Simulation summary

Crystal & Space group & Case & Functional & Remark & Result & measured \\
\hline
N4 Ti2 V1 Zr1(11-20) slab & R-3m & thickness t = 4.5 Å & HISS & doubtful: it includes the strain energy of another functional's geometry & E$_{surf}$ 2.81 J/m^2 & - \\
InGa2P2Sb & Cm & - & SCAN+rVV10 & - & calculated min. direct gap 0.571 eV & - \\
Ti1 Zn3 Zr2 & - & (101) film, ~12 Å slab cut parallel to {310} of the cubic parent structure, with Cd occupying the outermost Zn sites & r²SCAN & doubtful: the cells may be in different spin or electronic states, so their differences needn't come from the stated change & work function Φ 3.67 eV & - \\
CsRbTe & P4/nmm & neutral Rb-on-Cs antisite, 24-atom cell, from the pure elements & LDA & doubtful: it includes the strain energy of another functional's geometry & formation energy E$_f$ 0.17 eV & - \\
F6 Sr1 V1 Zn1(11-20) slab & P312 & thickness t = 10.8 Å & vdW-DF-cx & doubtful: it includes the strain energy of another functional's geometry & E$_{surf}$ 0.84 J/m^2 & - \\
chalcopyrite zinc germanium diarsenide & I-42d & - & MACE-MPA-0 (machine-learned potential) & - & elastic tensor component C$_{44}$ 36.25 GPa; VRH Poisson's ratio 0.311; aggregate compressional wave velocity V$_P$ 4.427 km s⁻¹; S-wave velocity of the polycrystalline material 2.318 km s⁻¹; Debye temperature derived from elastic moduli 269.6 K & transverse speed of sound = 2.73 km/s, Debye temperature = 263 K (from elastic constants) \\
Ge1 In1 La4 & P2$_1$/m & barium-on-lanthanum substitution (next to 2 Ge and 1 In), sublattice concentration 1/16 & PET-OMat-S (machine-learned potential) & - & substitution energy 0.63 eV & - \\
Au1 La2 Li1 O2 Te2 & P-4m2 & - & HSE06 & - & calculated largest eigenvalue gap in the neighborhood of the Fermi level 2.071 eV; calculated ε(lowest unoccupied) − ε(highest occupied) 2.071 eV & - \\
C6 Cr1 Mo2 Nb1 W2 & Cm & - & SevenNet-l3i5 (machine-learned potential) & - & S-wave velocity of the polycrystalline material 3.723 km s⁻¹; Debye temperature derived from elastic moduli 569.1 K & - \\
Cl5 Cs2 Ir1 O1(001) slab & Cmcm & thickness t = 4.3 Å & GGA-PBEsol & - & net spin moment 0.22 μB/atom & - \\
Ni4 Sc5 Zn1(110) slab & P4/mmm & thickness t = 8.9 Å & EV93 & - & work function Φ 3.10 eV & - \\
Mo3 S6 Se2 V1 & P3m1 & - & PBEsol+DMFT & - & largest persistent d-electron local moment in the paramagnet 0.528 μ_B; max. instantaneous d moment 1.836 μ_B & - \\